conversion of the ring species cyclo[CH2CH2CH2CH2CH2CH2CH2CH2]* to cyclo[CH2CH2CH2CH2CH2CH2CH2CH]* with release of H* onto Ir(111)
functional: r2SCAN+rVV10//rev-vdW-DF2
remark: the same calculation in rev-vdW-DF2 missed its lab check
activation energy (E_a) relative to the adsorbed reactant state: 0.58 eV
saddle-point energy with respect to the gaseous reactant: -0.49 eV

gas-phase dissociation BMe2(PH3) → BMe2 + PH3
functional: ωB97M-V//ωB97X-D3(BJ)
remark: not checked against measurements
bond dissociation energy at 0 K: 0.86 eV